Computed values

| crystal | space group | theory | result |
|---|---|---|---|
| C14H12Cl3N5Os | C2/c, no. 15 | r²SCAN+rVV10 | me* along [10−1] 0.95 m_e |
| K3La2ScSe6 | C2/m, no. 12 | r²SCAN+rVV10 | me*[010] 0.65 m_e; CB effective mass me* at 10° from the a* direction 0.73 m_e; conduction-band effective mass at 10° from the c axis 0.95 m_e |
| Sr4BiAsI2 | P2/m, no. 10 | r²SCAN+rVV10 | me*[010] 0.38 m_e; me* at 3° from [101] 0.40 m_e; me* at 3° from [10−1] 0.46 m_e |
| LiMgMoCl6 | P-31c, no. 163 | r²SCAN+U | conduction-band effective mass parallel to the ab plane 12 m_e; electron m* (∥ c) 9.2 m_e |
| Ba2Ca2Sb2Se | I4/mmm, no. 139 | r²SCAN+rVV10 | conduction-band effective mass parallel to the ab plane 0.21 m_e; electron m* (∥ c) 1.3 m_e |
| Cu2CdSiTe2S2 | C2, no. 5 | DFT-r2SCAN | me* at 7° from [10−1] 0.19 m_e; me* perpendicular to that axis 0.16 m_e |
| C17H17BrO5 | P21 | r²SCAN+rVV10 | me*[010] 5.7 m_e; me* along [10−1] 6.3 m_e; me* at 27° from [101] 11 m_e |
| C14H13BN6ORuS | P-1 | r²SCAN+rVV10 | CB effective mass me* at 7° from the a* direction 12 m_e; conduction-band effective mass at 7° from the c axis 28 m_e |
| Cs2Ag2PuSe4 | C2/m, no. 12 | r²SCAN+rVV10 | me*[010] 2.9 m_e; electron m* (∥ a) 8.9 m_e |
| CaBi2O5 | P21/c, no. 14 | DFT-r2SCAN | me*[010] 1.4 m_e; conduction-band effective mass at 6° from the c axis 2.4 m_e; CB effective mass me* at 6° from the a* direction 11 m_e |
| CsTl2CdF5 | Immm, no. 71 | DFT-r2SCAN | electron m* (∥ c) 0.40 m_e; electron m* (∥ a) 0.61 m_e; me*[010] 0.77 m_e |
| Sr2AgO2Cl | R-3m, no. 166 | DFT-r2SCAN | conduction-band effective mass parallel to the ab plane 0.96 m_e; electron m* (∥ c) 0.50 m_e |
| CaFeInO4 | Cmcm | r²SCAN+U | electron m* (∥ a) 0.49 m_e; me*[010] 0.50 m_e; electron m* (∥ c) 0.50 m_e |
| C9H12N4O | P-1, no. 2 | r²SCAN+rVV10 | electron mass 4° off the a-axis 1.0 m_e; me* at 18° from [01−1] 13 m_e; me* at 17° from [1−1−1] 22 m_e |
| AuS2O6F2 | P-1, no. 2 | r²SCAN+rVV10 | electron mass 9° off the a-axis 4.8 m_e; electron effective mass at 13° from the normal to the ac plane 45 m_e |
| bikitaite (Li2Al2Si4O11(OH)2·H2O) | P1, no. 1 | DFT-r2SCAN | me* at 10° from [111] 0.52 m_e; me* at 12° from [1−11] 0.54 m_e; me* at 23° from [10−1] 0.55 m_e |
| Sr2Pb2ErCu3O8 | P4/mmm, no. 123 | DFT-r2SCAN | conduction-band effective mass parallel to the ab plane 0.70 m_e; electron m* (∥ c) 3.1 m_e |
| KHS2O7 | P21/c, no. 14 | DFT-r2SCAN | me* at 8° from [10−1] 0.56 m_e; me* along [101] 0.74 m_e; me*[010] 0.75 m_e |
| AgCl4F | C2/c, no. 15 | r²SCAN+rVV10 | electron m* (∥ a) 0.65 m_e; me*[010] 3.1 m_e; effective electron mass along c* 5.1 m_e |
| Cd2Si(P2O7)2 | C2/c, no. 15 | DFT-r2SCAN | conduction-band effective mass at 10° from the c axis 0.55 m_e; me*[010] 0.56 m_e; CB effective mass me* at 10° from the a* direction 0.63 m_e |
| SrBi2O6 | P63/mcm | DFT-r2SCAN | conduction-band effective mass parallel to the ab plane 0.45 m_e; electron m* (∥ c) 0.50 m_e |
| KCuF6 | R-3m, no. 166 | DFT-r2SCAN | conduction-band effective mass parallel to the ab plane 2.7 m_e; electron m* (∥ c) 14 m_e |
| VOF | Pmn21, no. 31 | r²SCAN+U | me*[010] 3.2 m_e; electron m* (∥ c) 3.8 m_e; electron m* (∥ a) 8.1 m_e |
| K3Cr(PO4)2 | C2/m, no. 12 | r²SCAN+U | me*[010] 39 m_e |